First-principles data

compound  case  method  remark  smallest-magnitude principal value of the ¹³⁹La hyperfine tensor [MHz]  middle eigenvalue of the ¹³⁹La hyperfine interaction tensor (ordered by absolute value) [MHz]  largest-magnitude principal value of the ¹³⁹La hyperfine tensor [MHz]
A-La$_2$O$_3$  oxygen divacancy, charge -2, spin 1, on the O site with 6 La at a mean 2.73 Å and the O site with 4 La at a mean 2.39 Å, about Cs symmetry, nucleus: La with 6 O at 2.34 to 2.73 Å, 6.73 Å from the atom with the most spin, mean of 2 alike  HSE06  hardly checked against measurements for such a metal; the orbital term is left out, and may be large; the isotropic part lacks core polarization  11.9  12.2  15.1